* NiFePt2Ca4N2 [I4/mmm]: LDA (remark: doubtful: it includes the strain energy of another functional's geometry) Ca2PtNiN–Ca2PtFeN mixing energy (P4/mmm endmembers as reference) -49.06 meV/atom